Computed values

Formula; Symmetry; Functional; Result
ZnInGeAs3; Cm, No. 8; HSE06 + spin-orbit coupling; "intrinsic thermopower along the most conductive direction at room temperature -164 μV K⁻¹; intrinsic thermopower along the most conductive direction at 600 K -106 μV K⁻¹; intrinsic thermopower along the most conductive direction at 900 K -109 μV K⁻¹; zero-doping Seebeck coefficient at room temperature in the second most conductive principal direction -364 μV K⁻¹; zero-doping Seebeck coefficient at 600 K in the second most conductive principal direction -191 μV K⁻¹; zero-doping Seebeck coefficient at 900 K in the second most conductive principal direction -122 μV K⁻¹"
perovskite yttrium chromite; -; r2SCAN+U; "one-dimensional rms displacement of Y atoms at 0 K 0.035 Å; one-dimensional rms displacement of Cr atoms at 0 K 0.034 Å; one-dimensional rms displacement of O atoms at 0 K 0.053 Å"